Computed values

1. reduced-density amorphous InGaZnO4 (ρ = 4.75 g cm⁻³), O atom (bonded to 1 In, 1 Ga and 1 Zn; 3.86 Å from the defect) at an O vacancy (charge +2; the missing O was bonded to 1 In, 1 Ga and 1 Zn; nearest metals Zn at 2.3 Å, In at 3.3 Å, Ga at 3.3 Å and In at 3.6 Å): LAK on r²SCAN geometries (remark: such values missed their lab check; a learned potential made the glass) ¹⁷O quadrupole coupling constant (C_Q) -5.76 MHz